Computed values

[HSE06] Sc2InAl2N5 (R3m, #160): elastic Debye temperature = 805.9 K